Simulation summary

Formula, System, Method, Remark, NQCC of ¹¹⁵In [MHz], Asymmetry parameter of the electric-field-gradient (EFG) tensor, N↑ − N↓ in the atom's Voronoi cell [electrons]
bixbyite In2O3, "magnesium substitutional on indium (Mg_In), charge 0, spin 1/2, on the In site with 6 O at a mean 2.19 Å, about C2 symmetry, nucleus: In with 6 O at 2.12 to 2.24 Å, 4.99 Å from the atom with the most spin, mean of 2 alike", hybrid DFT (HSE06), "a lower, rearranged state exists", -125, 0.60, 0.000